Calculated properties

ScAlO3 in R3c by r2SCAN -> net magnetic moment 0.00 μB per atom
triclinic CdSnP8 in P-1, No. 2 by r2SCANh -> net magnetic moment 0.00 μB per atom
LuMn4Be10SiAs9 in Cm by r2SCAN -> net magnetic moment 0.00 μB per atom
NiSn(BO3)2 in R-3 by r2SCAN+U (remark: the magnetic order is undecided) -> net magnetic moment 0.20 μB per atom
Ga2GeAs2 in R3m by r2SCAN+rVV10 -> net magnetic moment 0.00 μB per atom
luzonite Ga0.75Al0.25As by r2SCAN -> net magnetic moment 0.00 μB per atom
Cu3Co2AlO6 in P-3m1 by r2SCAN+U -> net magnetic moment 0.00 μB per atom
stannite Cu2ZnGeSe4 by HSE06 -> net magnetic moment 0.00 μB per atom
trigonal AlSi2C2N in P3m1, No. 156 by r2SCAN -> net magnetic moment 0.00 μB per atom
monoclinic La8As2O8Se in C2/m, No. 12 by r2SCAN+rVV10 -> net magnetic moment 0.00 μB per atom
Be3P2 in R32 by r2SCAN+rVV10 -> net magnetic moment 0.00 μB per atom
rhombohedral LiCa2Mg3 in R-3m, No. 166 by r2SCAN -> net magnetic moment 0.00 μB per atom
monoclinic Ge2Si2IBr in P2/m, No. 10 by rev-vdW-DF2 -> net magnetic moment 0.00 μB per atom
tetragonal ordered MgGa0.75Al0.25 in I4/mcm, No. 140 by r2SCAN -> net magnetic moment 0.00 μB per atom
Ta5Fe6GeSb4 in I-4 by r2SCAN -> net magnetic moment 0.03 μB per atom
tetragonal Be3Zr2O7 in P-42_1m, No. 113 by r2SCAN -> net magnetic moment 0.00 μB per atom
trigonal Al2WO6 in P-31m, No. 162 by r2SCAN -> net magnetic moment 0.00 μB per atom
hexagonal TiMoC2 in P6_3/mmc, No. 194 by r2SCAN -> net magnetic moment 0.00 μB per atom
tetragonal CuAlGe2P4 in I-4, No. 82 by r2SCAN+rVV10 -> net magnetic moment 0.00 μB per atom
orthorhombic Cu2Si2As3P in Pmn2_1, No. 31 by r2SCAN -> net magnetic moment 0.00 μB per atom
NaHoF4 in C2/m by r2SCAN0 (remark: 4f moments left out) -> net magnetic moment 0.00 μB per atom
SnONH in C2/m by HSE06+D3 -> net magnetic moment 0.00 μB per atom
orthorhombic Sr2CeS4 in Pbam, No. 55 by r2SCAN+rVV10 -> net magnetic moment 0.00 μB per atom
TlYO2 in R-3m by r2SCAN+rVV10 -> net magnetic moment 0.00 μB per atom